[DFT-r2SCAN] Sc₃Zr (C2/m), Ti at the Sc position (site 1 of 3), substituted fraction x = 1/24: a-axis lattice constant = 6.502 angstrom, unit-cell parameter b = 6.502 angstrom, c-axis lattice parameter = 9.607 angstrom, avg. dopant–NN distance (12 neighbors) = 3.164 angstrom, change in average atomic volume = -1.118 %
[DFT-r2SCAN] MgCu₄Sn (F4̄3m), Sb at the Sn position, substituted fraction x = 1/4: a-axis lattice constant = 7.001 angstrom, avg. dopant–NN distance (16 neighbors) = 2.952 angstrom, change in average atomic volume = 0.478 %
[DFT-r2SCAN] Al₅P₂As₃ (C2), Se at the As position (site 1 of 2), 8.33% Se doping: a-axis lattice constant = 12.49 angstrom, unit-cell parameter b = 5.599 angstrom, c-axis lattice parameter = 8.839 angstrom, avg. dopant–NN distance (4 neighbors) = 2.544 angstrom, change in average atomic volume = -0.226 %
[DFT-r2SCAN] MgPbSn₂Te₄ (P2/m): a-axis lattice constant = 7.718 angstrom, unit-cell parameter b = 4.479 angstrom, c-axis lattice parameter = 7.771 angstrom
[DFT-r2SCAN] Ca2Ir4CuGe3 (C222), Si substituting for Ge (4-fold site), 1 in 9: a-axis lattice constant = 5.885 angstrom, unit-cell parameter b = 5.887 angstrom, c-axis lattice parameter = 10.14 angstrom, avg. dopant–NN distance (4 neighbors) = 2.405 angstrom, change in average atomic volume = -0.537 %
[DFT-r2SCAN] Zn8S3Se2Te3 (Pm), As substituting for S (site 2 of 3), 1 in 6: a-axis lattice constant = 7.043 angstrom, unit-cell parameter b = 4.070 angstrom, c-axis lattice parameter = 13.41 angstrom, avg. dopant–NN distance (4 neighbors) = 2.408 angstrom, change in average atomic volume = 0.682 %
[DFT-r2SCAN] Cu₂P (P4/nmm): a-axis lattice constant = 3.666 angstrom, c-axis lattice parameter = 5.711 angstrom, D_calc = 6.840 g/cm3, average nearest-neighbor distance ⟨dNN⟩ = 2.320 angstrom, shortest interatomic distance = 2.278 angstrom; vs measured: Cu2P (phase not stated): density 6.4 g/cm³
[DFT-PBEsol] La₂Pd₄As₃Te (C222), Si at the As position (5-fold site), substituted fraction x = 1/9: a-axis lattice constant = 6.368 angstrom, unit-cell parameter b = 6.357 angstrom, c-axis lattice parameter = 9.900 angstrom, avg. dopant–NN distance (5 neighbors) = 2.397 angstrom, change in average atomic volume = -0.317 %